{"formula": "ZrSiO4", "sg": "I4_1/amd", "case": "Ag at the Si position", "xc": "DD-RSH-CAM", "shortest Ag–O bond length, q = +3 [angstrom]": 1.83, "off-center displacement of Ag (charge state +3) [angstrom]": 1.20, "shortest Ag–O bond length, q = +2 [angstrom]": 1.83, "off-center displacement of Ag (charge state +2) [angstrom]": 1.12, "shortest Ag–O bond length, q = +1 [angstrom]": 1.86, "off-center displacement of Ag (charge state +1) [angstrom]": 1.03}